First-principles data

* HfO8Si3 (Immm): HSE06 (remark: doubtful: it includes the strain energy of another functional's geometry) enthalpy of mixing ΔH_mix from the P42/mnm end members SiO2 and HfO2 174.7 meV per atom